Simulation summary

Q: What does r2SCAN+rVV10 give for MgZn3S4 (#215)?
A: The density is 3.60 g/cm³, the energy relative to competing phases is 27 meV per atom and the E_coh is 3.52 eV/atom.

Q: What does r²SCAN give for Sc2Te3 (#70) (spin polarisation off)?
A: The density is 5.17 g/cm³ and the E_coh is 4.42 eV/atom.
Experiment gives Sc2Te3 (hexagonal) a density of 5.29 g/cm³ (298 K). Experiment gives Sc2Te3 (phase not stated) a cohesive energy of 4.38 eV per atom (heats of formation).

Q: What does r2SCAN+U give for MgV2O2F6 (#1)?
A: The density is 3.01 g/cm³ and the energy relative to competing phases is 63 meV per atom.

Task: estimate the r²SCAN result for Pt12Si5 (I4/m).
Answer: density 16.42 g/cm³, energy relative to competing phases 122 meV per atom, E_coh 5.96 eV/atom and D(EF) 0.35 per eV per atom
Measurements on it find a density of 16.11 g/cm³ (β, Ni12P5 type).

Task: estimate the r²SCAN result for Hf3Ge2 (P4/mbm).
Answer: density 12.06 g/cm³, E_coh 6.13 eV/atom and D(EF) 0.606 per eV per atom

Q: What does r²SCAN give for YPtCu (Pnma)?
A: The density is 10.33 g/cm³, the energy relative to competing phases is 27 meV per atom, the E_coh is 5.44 eV/atom and the D(EF) is 0.47 per eV per atom.

Q: What does r2SCAN+rVV10 give for defect chalcopyrite HgGa2Te4?
A: The density is 6.34 g/cm³, the energy relative to competing phases is -20 meV per atom and the E_coh is 2.75 eV/atom.
Experiment gives it a density of 6.42 g/cm³ (tetragonal defect chalcopyrite type, directly measured density).

Task: estimate the r²SCAN result for CrRu (#194).
Answer: density 10.12 g/cm³, energy relative to competing phases 205 meV per atom, E_coh 4.69 eV/atom and D(EF) 0.64 per eV per atom